First-principles data

With r²SCAN, we obtain for Y4Hf3O12 (P-1) a density of 7.20 g/cm³, an energy above competing phases of -16 meV/atom and a cohesive energy of 7.54 eV/atom. Calculations on NiAs-type FeSb (P63/mmc) with r²SCAN yield a largest atomic moment of 2.52 μB, a magnetisation of 0.00 T, a size of the spin polarisation at Fermi level of 0.0 % and a lead of parallel spins over the best other order of -135 meV per magnetic atom. With PBEsol+DMFT at 600 K with a fixed double counting, paramagnetic, we obtain for Mn4Ge (I4/m) (double counting: fixed, kelvin: 600) a paramagnet's gap by DMFT of 0.0 eV, a paramagnet's largest lasting local moment along one axis by DMFT of 3.2 μB and a largest instantaneous local moment along one axis by DMFT of 3.42 μB. With HSE06, we obtain for PoTeSe (R3m) a calculated band gap of 1.00 eV. With r²SCAN, we obtain for BeCr2Se4 (Fd-3m) a density of 5.31 g/cm³, an energy above competing phases of 4 meV/atom and a cohesive energy of 3.84 eV/atom. Calculations on Co2NiPd (P42/mmc) with r²SCAN yield a magnetic moment of 1.26 μB per atom. Calculations on Nd2ReO5 (I4/m) with r²SCAN yield a density of 8.00 g/cm³ and an energy above competing phases of -36 meV/atom. With r2SCAN+U, we obtain for Li3MnFe2F12 (I41md) a formation energy of -2.85 eV per atom.